wurtzite gallium(III) nitride (P63mc), defect pair of a substitutional Fe impurity at the Ga site and a substitutional Li impurity at the Ga site, charge -2, spin 5/2, about Cs symmetry, nucleus: Fe with 4 N at 1.88 to 2.02 Å, part of the defect and with the most spin; r2SCAN on HSE06 geometries (remark: transition-metal guests' couplings missed their lab check; the orbital term is left out, and may be large); isotropic ⁵⁷Fe hyperfine coupling a: -9.56 MHz; axial ⁵⁷Fe hyperfine coupling b (A∥ = a + 2b): -0.20 MHz